ordered Na1.75Li0.25O (space group No. 6) | DFT (r2SCAN) | cell volume per atom: 12.1 Å³/atom
MnCrO4 (space group Pca21) | r²SCANh | calculated minimum direct band gap: 1.43 eV | theoretical density: 4.93 g/cm³
ScCrO4 (space group No. 88) | DFT (r2SCAN) | cell volume per atom: 10.3 Å³/atom
NaBaRh (space group Cmcm) | r²SCAN+rVV10 | cell volume per atom: 33.7 Å³/atom